DFT results

DFT (PBEsol) gives ZrO2 (polar orthorhombic Pca2₁) doped with Ca on 3.12% of the cation sublattice and charge-balanced by vacancies on 1.56% of O sites ((001) film at -1% biaxial strain, one quasi-random Zr31CaO63 cell) (remark: not checked against measurements) a lattice constant a of 5.206 Å, a lattice constant b of 5.004 Å and a lattice constant c of 5.125 Å.
r2SCAN+rVV10 predicts that the reaction O-H* + Ta(NtBu)(NMe2)3 → O-Ta(NtBu)(NMe2)2* + HNMe2 (Ta(NtBu)(NMe2)3 = (tert-butylimido)tris(dimethylamido)tantalum) on a-SiO2 with an OH site density of 4.1 sites/nm² (1.45 nm² cell) (remark: this method missed its lab check on barriers; a lower path may exist; one patch of a glass that a learned potential made; the saddle may be that of another motion; the slab has a lower form) has an activation barrier (from the adsorbed state) of 0.16 eV and a transition-state energy (relative to the separated reactants) of -1.24 eV.
rev-vdW-DF2 on r2SCAN+rVV10 geometries gives the reaction Si-CH3 + H2 → Si-H + CH4 of one molecule with one Si-CH3 bond in hydrogenated a-SiC containing 42 atom % H (Si40C44H60 supercell) (at one 1.88 Å bond picked for a low transition state and for a low product, with the attacked Si bonded to 2 C and 2 Si, and the leaving C to 3 H and 1 Si at angles of 108°, 109° and 114° to the bond) (remark: not checked against measurements; the glass is a bond-switching model) an energy of the molecule beside the bond before it reacts (relative to the free gas and the empty glass) of 0.54 eV.
optB86b-vdW predicts that R-type (parallel) bilayer InSe with the stacking sequence AbbA BccB (under a vertical pressure of 0.5 GPa, sites lettered from the bottom, anions in capitals) (remark: not checked against measurements; sensitive to the choice of valence shells) has an interlayer spacing between the facing atomic planes of 2.919 Å.
binary-encounter-Bethe (BEB) theory on Hartree-Fock orbitals with an ωB97M-V threshold predicts that gaseous InMe(SiMe3) (name: methyl(trimethylsilyl)indium) (remark: not checked against measurements) has a total electron-impact ionization cross section at 8 eV of 0.534 Å², a total electron-impact ionization cross section at 10 eV of 1.31 Å², a total electron-impact ionization cross section at 12 eV of 2.17 Å², a total electron-impact ionization cross section at 15 eV of 4.08 Å², a total electron-impact ionization cross section at 20 eV of 8.61 Å² and a total electron-impact ionization cross section at 30 eV of 14.5 Å².
DD-r2SCAN predicts that substitutional Cr in diamond cubic Si (in its lowest form at each charge) has a relaxation volume (charge 0) of 4.3 Å³, a slope of the formation energy with tensile biaxial strain in the (001) plane (charge 0) of -34 meV/% and a slope of the formation energy with tensile strain under uniaxial stress along [110] (charge 0) of -16 meV/%.
transition-state theory on r2SCAN+rVV10 gives the reaction Si-H + HF → Si-F + H2 of one molecule with one Si-H bond in silicon-rich hydrogenated amorphous silicon nitride (SiN:H) with 13% H (modelled as Si52N56H16) (at one 1.47 Å bond picked as typical, with the attacked Si bonded to 1 H and 3 N, and the leaving H to 1 Si) (remark: not checked against measurements; the glass is a bond-switching model; no tunnelling or back reaction) a log10 of the prefactor in s⁻¹ (including the zero-point term, 900 °C) of 13.1.
r2SCAN+rVV10 gives the reaction Ru(chd)(CO)3 → Ru(chd)(CO)2* + CO* (Ru(chd)(CO)3 = tricarbonyl(1,3-cyclohexadiene)ruthenium) on Ru(0001) (clean surface) (1.01 nm² cell) a Bader charge of the reacting C atom at the transition state of 0.70 e.